Computed values

According to SevenNet-0 (machine-learned potential), the (100) surface of HfO2 [P42/nmc] (7.2 Å film) has a surface formation energy of 0.97 J m⁻². According to AM05, Zr₈SiCN₆ [C2/m, No. 12] (remark: doubtful: the cell and its end members may not have kept one structure) has a mixing energy relative to Zr₄CN₃ and Zr₄SiN₃ in the P2/m structure of 45.41 meV atom⁻¹.